DFT results

At the r²SCAN level, Pb2GeSiO8 in I-4 (on the lattice of Sn2GeSiO8) (remark: doubtful: the result may have an error that comes from the set-up or the analysis) shows a Pb-site bond distance averaged over the first neighbor shell of 2.182 Å.